DFT results

BrF3 adsorbed on hydroxylated α-Al2O3(0001), with 15.3 bridging OH per nm², coverage 0.73 per nm², intact
functional: r2SCAN+rVV10
shortest bond from adsorbate Br to surface O: 2.20 Å
shortest hydrogen bond (O-H···F, from the surface's H to the acceptor): 1.84 Å
largest change in Br-F bond length on adsorption: 0.092 Å